Q: What does r2SCAN+rVV10 give for GeSb₂Te₄ (Pbam)?
A: The √⟨u_a²⟩ of Te at 298 K is 0.162 Å, the √⟨u_b²⟩ of Te at 298 K is 0.141 Å and the root-mean-square displacement of tellurium along the c axis at 298 K is 0.144 Å.